Calculated properties

We ran r²SCAN on an O atom (bonded to 2 Ga and 1 Zn; 2.94 Å from the defect) at an O vacancy holding one H (charge +1; as H on metal; the missing O was bonded to 1 In and 2 Ga; nearest metals Ga at 1.8 Å, Ga at 1.8 Å, In at 2.2 Å, Zn at 3.4 Å and In at 3.4 Å) in low-density amorphous structure of InGaZnO₄ at 5.53 grams per cubic centimetre (remark: such values missed their lab check; a learned potential made the glass) and found that its quadrupole coupling C_Q of ¹⁷O is 5.37 MHz and its field-gradient asymmetry η is 0.48.